Computed values

compound, space group, experiment, theory, remark, net magnetic moment μ [Bohr magnetons per atom]
tetragonal MnAg2OF4, "P4/m, no. 83", -, r2SCAN+U, -, 0.0
orthorhombic InNaCs2Sb2, "Ibam, no. 72", -, GGA-PBE, -, 0.0
hexagonal CsSO3, "P63mc, no. 186", -, GGA-PBE, -, 0.0
tetragonal Ni7Co2Ta, "P4/nmm, no. 129", -, r²SCAN, the magnetic order is undecided, 0.6
hexagonal FeSrBO4, "P63, no. 173", -, r2SCAN+U, -, 0.0
rhombohedral Sn7Au5Mg5, "R3m, no. 160", -, r²SCAN, -, 0.0
tetragonal CuYBa2O4, "P4/mmm, no. 123", -, r²SCAN, -, 0.0
monoclinic ZrCu2Na2S4, "C2/m, no. 12", -, r²SCAN, -, 0.0
tetragonal SnCdCu2Te4, "I-4, no. 82", -, r2SCAN+rVV10, -, 0.0
orthorhombic Mn6NbGe6, "Immm, no. 71", -, r²SCAN, -, 1.0
tetragonal LiRbBr2, "I-42d, no. 122", -, r²SCAN, -, 0.0
monoclinic H2Si2CO3, "P21, no. 4", -, HSE, -, 0.0
tetragonal Ag2CsAs, "I41/amd, no. 141", -, r2SCAN+rVV10, -, 0.0
orthorhombic Lu2CaSrO5, "Cmcm, no. 63", -, GGA-PBE, -, 0.0
tetragonal MnCu4S4, "I-42m, no. 121", -, r²SCAN, -, 0.3
LaPdAuInSn, P4/nmm, -, GGA-PBE, -, 0.0
tetragonal Sr4BaO5, "I4/mmm, no. 139", -, r²SCAN, -, 0.0
orthorhombic TaK3S4, "Cmc21, no. 36", -, GGA-PBE, -, 0.0
rhombohedral Ba2ZrO6Te, "R3, no. 146", -, HSE, -, 0.0
CsKV2Cl6, P-6m2, -, r2SCAN+rVV10, -, 0.0
Ce2CdSb4, P-4m2, -, r²SCAN, -, 0.0
orthorhombic Ac2RaS4, "Pnma, no. 62", -, HSE, -, 0.0
tetragonal beryllium difluoride, "I-4, no. 82", -, r²SCAN, -, 0.0
cubic ReMnSr2O6, "Fm-3m, no. 225", "ReMnSr2O6 (double perovskite, P21/c): saturation moment per atom = 0.28 μB (4.2 K, at 5 T)", r2SCAN+U, -, 0.4
MgZr2N, P-3m1, -, r2SCAN+rVV10, -, 0.0
orthorhombic AlIn3F6, "Immm, no. 71", -, r²SCAN, -, 0.0
triclinic H3POCl2, "P1, no. 1", -, r2SCAN+D4, -, 0.0
rhombohedral Ag3K3P2, "R-3m, no. 166", -, GGA-PBE, -, 0.0
Cs2Te, P42/mnm, -, r²SCAN, -, 0.0
orthorhombic FeSrNaF6, "P212121, no. 19", -, r2SCAN+U, the magnetic order is undecided, 0.6
orthorhombic FeMnSc2Si2, "Pmc21, no. 26", -, r²SCAN, -, 0.0
rhombohedral BiTl3Se3, "R3m, no. 160", -, r2SCAN+rVV10, -, 0.0